Computed values

Calculations on a free-standing HfO2 slab (parent phase: tetragonal P42/nmc, orientation: (101), cation layers: 6) (orientation given for a 3.6 × 3.6 × 5.2 Å bulk cell, uncapped, lutetium doping in the second cation plane, 2 Lu in place of Hf with 1 oxygen vacancy per 45 Å² cell) with r2SCAN+rVV10 (remark: not checked against measurements; the doped film is only metastable) yield a solution energy (taking up bixbyite Lu2O3 and giving off monoclinic HfO2) of -0.569 eV per Lu and a change in vacuum-level discontinuity on dopant incorporation (surface near the dopants minus remote surface) of -1.02 eV.